Simulation summary

InCoFeTi [No. 216] | MACE-MPA-0 (machine-learned potential) | lowest ω<sub>opt</sub>(Γ) (< 0 if imaginary): 193.9 cm⁻¹
Al<sub>4</sub>InP<sub>2</sub>As<sub>3</sub> [No. 119] | SevenNet-0 (machine-learned potential) | lowest ω<sub>opt</sub>(Γ) (< 0 if imaginary): 57.66 cm⁻¹
CdBa<sub>2</sub>F<sub>6</sub> [No. 139] | SevenNet-0 (machine-learned potential) | lowest ω<sub>opt</sub>(Γ) (< 0 if imaginary): -51.02 cm⁻¹
MnVCaP<sub>2</sub> [No. 119] | r²SCAN (remark: doubtful) | lowest ω<sub>opt</sub>(Γ) (< 0 if imaginary): 118.4 cm⁻¹
Rb2TiWN4 [I-4] | MACE-MPA-0 (machine-learned potential) | lowest ω<sub>opt</sub>(Γ) (< 0 if imaginary): 34.09 cm⁻¹
BaSr3Zr4O12 [P-42m] | rigid-ion Morse (force field) | lowest ω<sub>opt</sub>(Γ) (< 0 if imaginary): -36.19 cm⁻¹
Ni<sub>3</sub>IrV<sub>4</sub> [No. 166] | MACE-MPA-0 (machine-learned potential) | lowest ω<sub>opt</sub>(Γ) (< 0 if imaginary): -68.60 cm⁻¹
Cu<sub>2</sub>Nb [No. 71] | r²SCAN | lowest ω<sub>opt</sub>(Γ) (< 0 if imaginary): 130.4 cm⁻¹
Sr<sub>3</sub>Al<sub>3</sub>Ge<sub>2</sub>TaO<sub>14</sub> [No. 150] | GGA-PBEsol | lowest ω<sub>opt</sub>(Γ) (< 0 if imaginary): 66.23 cm⁻¹ | ε<sub>∞</sub> (isotropic average): 3.432 | long-wavelength index of refraction (isotropic average): 1.853 | double refraction (n<sub>e</sub> − n<sub>o</sub>): 0.045
Cd<sub>3</sub>Ni<sub>6</sub>V<sub>2</sub>Ta [No. 65] | PET-OMat-S (machine-learned potential) | lowest ω<sub>opt</sub>(Γ) (< 0 if imaginary): 77.34 cm⁻¹
Ni<sub>3</sub>PtCuCo<sub>3</sub> [No. 69] | EAM (force field) | lowest ω<sub>opt</sub>(Γ) (< 0 if imaginary): 86.60 cm⁻¹
MnAg<sub>3</sub>F<sub>7</sub> [No. 8] | PET-OMat-S (machine-learned potential) | lowest ω<sub>opt</sub>(Γ) (< 0 if imaginary): 38.07 cm⁻¹
Mn3NbFe2 [P4/mmm] | GGA-PBEsol | lowest ω<sub>opt</sub>(Γ) (< 0 if imaginary): 124.1 cm⁻¹
COS [No. 160], pressurized to 1 GPa | PET-OMat-S+D3(BJ) (machine-learned potential) | lowest ω<sub>opt</sub>(Γ) (< 0 if imaginary): 136.1 cm⁻¹
Zr6PtSe2 [P-62m] | SevenNet-l3i5 (machine-learned potential) | lowest ω<sub>opt</sub>(Γ) (< 0 if imaginary): 65.07 cm⁻¹
Ta3VIr2 [Fmm2] | PET-OMat-S (machine-learned potential) | lowest ω<sub>opt</sub>(Γ) (< 0 if imaginary): 53.00 cm⁻¹
SnZn<sub>4</sub>GeO<sub>8</sub> [No. 12] | SevenNet-l3i5+D3(BJ) (machine-learned potential) | lowest ω<sub>opt</sub>(Γ) (< 0 if imaginary): 72.01 cm⁻¹
SrVCoP2 [I-4m2] | MACE-MPA-0 (machine-learned potential) | lowest ω<sub>opt</sub>(Γ) (< 0 if imaginary): 92.41 cm⁻¹
Ta7Fe [Im-3m] | GGA-PBEsol | lowest ω<sub>opt</sub>(Γ) (< 0 if imaginary): 72.45 cm⁻¹
BiInCuAu<sub>3</sub> [No. 156] | PET-OMat-S (machine-learned potential) (remark: doubtful: it relaxed to a cell whose proportions differ from the given one's by over 8%) | lowest ω<sub>opt</sub>(Γ) (< 0 if imaginary): 33.81 cm⁻¹
AlGa<sub>2</sub>P<sub>2</sub>As [No. 139] | r²SCAN | lowest ω<sub>opt</sub>(Γ) (< 0 if imaginary): 49.32 cm⁻¹
C<sub>6</sub>H<sub>18</sub>B<sub>3</sub>Cl<sub>6</sub>N<sub>3</sub>Ge<sub>3</sub> [No. 161] | HSE06+D3(BJ) | lowest ω<sub>opt</sub>(Γ) (< 0 if imaginary): 31.82 cm⁻¹
TiNbCSi [No. 160] | PET-MAD-S 1.6 (machine-learned potential) | lowest ω<sub>opt</sub>(Γ) (< 0 if imaginary): 202.1 cm⁻¹
CaCoFeGe2 [I-4m2] | PET-OMat-S (machine-learned potential) | lowest ω<sub>opt</sub>(Γ) (< 0 if imaginary): 135.2 cm⁻¹
Sn<sub>2</sub>AuMg [No. 63] | PET-OMat-S (machine-learned potential) | lowest ω<sub>opt</sub>(Γ) (< 0 if imaginary): 22.53 cm⁻¹
C<sub>18</sub>H<sub>16</sub>Cl<sub>2</sub>N<sub>4</sub>O<sub>2</sub>Se<sub>2</sub> [No. 2] | rVV10 | lowest ω<sub>opt</sub>(Γ) (< 0 if imaginary): 52.77 cm⁻¹
C23H11F5O2S2 [P-1], at 0.5 GPa | PET-OMat-S+D3(BJ) (machine-learned potential) | lowest ω<sub>opt</sub>(Γ) (< 0 if imaginary): 32.42 cm⁻¹
Ni<sub>4</sub>Pd<sub>5</sub> [No. 71] | MEAM (force field) | lowest ω<sub>opt</sub>(Γ) (< 0 if imaginary): 84.21 cm⁻¹
MnU<sub>2</sub> [No. 191] | GGA-PBEsol | lowest ω<sub>opt</sub>(Γ) (< 0 if imaginary): 78.72 cm⁻¹
ZnSiO<sub>3</sub> [No. 167] | rigid-ion Morse (force field) | lowest ω<sub>opt</sub>(Γ) (< 0 if imaginary): -131.1 cm⁻¹
YIn2AlN4 [I4/mmm] | MACE-MPA-0 (machine-learned potential) | lowest ω<sub>opt</sub>(Γ) (< 0 if imaginary): -340.5 cm⁻¹
Sn<sub>2</sub>PbTe<sub>3</sub> [No. 164] | PET-OMat-S (machine-learned potential) | lowest ω<sub>opt</sub>(Γ) (< 0 if imaginary): -26.79 cm⁻¹